HSE06 hybrid DFT gives CaAl₂O₄ (monocalcium aluminate) (P2₁/m) a ΔE_f of -3.16 eV atom⁻¹. Experimentally, CaAl2O4 (orthorhombic) has a formation enthalpy of -2326 kJ/mol, or -3.444 eV/atom.
DFT-LDA predicts that CoGeSi (F-43m) has a ΔE_f of -0.38 eV atom⁻¹.
MACE-MPA-0 (machine-learned potential) gives V₆CuAu (Pm-3) a ΔE_f of 0.03 eV atom⁻¹.
DFT-LDA predicts that In2Ga2AlP5 (I-4m2) (remark: doubtful: it includes the strain energy of another functional's geometry) has a ΔE_f of -0.35 eV atom⁻¹.
PET-OMAD-S+D3(BJ) (machine-learned potential) predicts that Al4NPAs2 (I-4) has a ΔE_f of -0.58 eV atom⁻¹.
PET-OMat-S (machine-learned potential) predicts that Cd₂Zn₃SSe₄ (R3m) has a ΔE_f of -0.67 eV atom⁻¹.
HSE06 hybrid DFT gives Sc₃HfAl₈ (P3m1) (remark: doubtful: it includes the strain energy of another functional's geometry) a ΔE_f of -0.51 eV atom⁻¹.
DFT (PBEsol) gives MgHgZn₂Te₄ (I-42m) a ΔE_f of -0.43 eV atom⁻¹.
DFT (PBEsol) predicts that CsAgCdO₂ (C2/m) has a ΔE_f of -0.73 eV atom⁻¹.
HSE06 hybrid DFT gives In5Zn (C2/m) (remark: doubtful: it relaxed to a cell whose proportions differ from the given one's by over 8%) a ΔE_f of 0.05 eV atom⁻¹.
rVV10 gives Ca₂CdI₆ (P-31m) a ΔE_f of -1.64 eV atom⁻¹.
vdW-DF-cx gives Cu₂NiSnO₄ (P2/m) (remark: doubtful: it includes the strain energy of another functional's geometry) a ΔE_f of -0.98 eV atom⁻¹.